First-principles data

hafnium silicate model compound Si(OH)3-OHf(OH)3 undergoing Si–O cleavage by H3PO4 in aqueous medium, extra explicit waters: 3, etchant: 1 M, mechanism: associative | PBE0-D3(BJ)/SMD//B3LYP-D4 (remark: this method missed its lab check; the metal has fewer neighbors than in many solids, so may react far more easily than its film; the metal may hold too few waters; forms with a further bridge, which can be much lower, were left out) | activation free energy at 25 °C (largest rise from the reactants or any earlier minimum) 69.5 kJ mol⁻¹ | log10 of the Eyring rate constant per bond (s⁻¹) at 25 °C and 1 M etchant 0.6
Ge-N scission by HF2⁻ at an oxidized Ge nitride surface (aqueous, cluster model Ge(OH)3-NHGe(OH)3), 3 added explicit waters, c(etchant) = 1 mol/L, associative path instead of the lowest path located | r2SCAN-D4/SMD//B3LYP-D4 (remark: this method missed its lab check) | activation free energy at 25 °C (largest rise from the reactants or any earlier minimum) 27.8 kJ mol⁻¹